amorphous Ga-Zn oxide (Ga:Zn = 1:1), mean spectrum of 8 random O atoms, defect-free, quenched sample 4, 1 eV broadening, energy scale calibrated to ZnO's measured peak; r2SCAN with half a core hole (remark: not checked against measurements; a learned potential made the glass); O K-edge absorption intensity at the top of peak 1 of 2 (as a cross section): 1.01 Mb; O K-edge XAS intensity at the top of peak 2 of 2 (as a cross section): 0.96 Mb
amorphous Ga-Zn oxide (Ga:Zn = 1:2), O atom (neighbours Ga at 1.78 Å (which has 4 O), Ga at 1.80 Å (4 O), Zn at 2.44 Å (5 O)), defect-free, quenched sample 7, rearranged to a lower form, 1 eV broadening, energy scale calibrated to ZnO's measured peak; r2SCAN with half a core hole (remark: not checked against measurements; a learned potential made the glass); O K-edge absorption intensity at the top of peak 1 of 2 (as a cross section): 1.01 Mb; O K-edge XAS intensity at the top of peak 2 of 2 (as a cross section): 0.73 Mb
amorphous In-Ga-Zn oxide (In:Ga:Zn = 1:2:1), O atom (neighbours Zn at 1.95 Å (which has 4 O), Ga at 1.95 Å (5 O), Ga at 2.02 Å (5 O), Zn at 2.03 Å (4 O)), defect-free, quenched sample 8, 1 eV broadening, energy scale calibrated to ZnO's measured peak; LAK with a full core hole on r2SCAN geometries (remark: not checked against measurements; a learned potential made the glass); O K-edge absorption intensity at the top of peak 1 of 4 (as a cross section): 1.38 Mb; O K-edge XAS intensity at the top of peak 2 of 4 (as a cross section): 1.13 Mb; peak absorption cross section σ_peak at the oxygen K edge (3rd peak out of 4): 0.54 Mb; photoabsorption cross-section σ at O K-edge peak 4 of 4: 0.42 Mb
amorphous InGaZnO4 (cooled at 3 K/ps), O atom (neighbours Zn at 1.98 Å (which has 4 O), In at 2.08 Å (5 O), In at 2.13 Å (5 O), In at 2.54 Å (4 O); 3.09 Å from the defect) at an O vacancy (charge 0; the missing O was bonded to 3 In; nearest metals In at 1.9 Å, In at 2.0 Å, In at 2.1 Å, Zn at 2.9 Å and Ga at 3.4 Å), 1 eV broadening, energy scale calibrated to ZnO's measured peak; r2SCAN with half a core hole (remark: not checked against measurements; a learned potential made the glass); O K-edge absorption intensity at the top of peak 1 of 4 (as a cross section): 0.92 Mb; O K-edge XAS intensity at the top of peak 2 of 4 (as a cross section): 1.05 Mb; peak absorption cross section σ_peak at the oxygen K edge (3rd peak out of 4): 0.86 Mb; photoabsorption cross-section σ at O K-edge peak 4 of 4: 0.57 Mb
a-In–Ga–Zn–O with cation ratio In:Ga:Zn = 3:2:1, O atom (neighbours Ga at 1.92 Å (which has 4 O), In at 2.27 Å (6 O), Zn at 2.28 Å (5 O), In at 2.33 Å (6 O), In at 2.51 Å (6 O)), sample 5, generated by quenching, no defect introduced, smeared by 1 eV, energy axis anchored to the peak position measured for ZnO; r2SCAN with half a core hole (remark: not checked against measurements; a learned potential made the glass); O K-edge absorption intensity at the top of peak 1 of 4 (as a cross section): 1.19 Mb; O K-edge XAS intensity at the top of peak 2 of 4 (as a cross section): 0.84 Mb; peak absorption cross section σ_peak at the oxygen K edge (3rd peak out of 4): 1.07 Mb; photoabsorption cross-section σ at O K-edge peak 4 of 4: 0.68 Mb
In-Ga-O in the amorphous phase (In:Ga at. ratio 2:1), O atom (of a hydroxyl; neighbours Ga at 1.90 Å (which has 5 O), In at 2.08 Å (5 O); H at 0.987 Å; 0.99 Å from the defect) at interstitial H (charge +1; as a hydroxyl; nearest metals Ga at 2.5 Å, In at 2.7 Å, In at 2.8 Å, Ga at 3.1 Å and In at 3.1 Å), 1 eV broadening applied, energy calibrant: measured ZnO peak; LAK with a full core hole on r2SCAN geometries (remark: not checked against measurements; a learned potential made the glass; includes a lasting rearrangement of the glass); O K-edge absorption intensity at the top of peak 1 of 2 (as a cross section): 1.14 Mb; O K-edge XAS intensity at the top of peak 2 of 2 (as a cross section): 1.25 Mb
amorphous In-Ga-Zn oxide (In:Ga:Zn = 2:3:1), O atom (neighbours Zn at 2.06 Å (which has 5 O), In at 2.14 Å (5 O), In at 2.17 Å (6 O), In at 2.30 Å (6 O)), defect-free, quenched sample 8, 1 eV broadening, energy scale calibrated to ZnO's measured peak; r2SCAN with half a core hole (remark: not checked against measurements; a learned potential made the glass); O K-edge absorption intensity at the top of peak 1 of 4 (as a cross section): 1.18 Mb; O K-edge XAS intensity at the top of peak 2 of 4 (as a cross section): 1.21 Mb; peak absorption cross section σ_peak at the oxygen K edge (3rd peak out of 4): 0.86 Mb; photoabsorption cross-section σ at O K-edge peak 4 of 4: 0.46 Mb